DFT results

Task: estimate the optB88-vdW result for Ga3Al3P5Sb in P3m1.
Answer: formation energy -0.45 eV per atom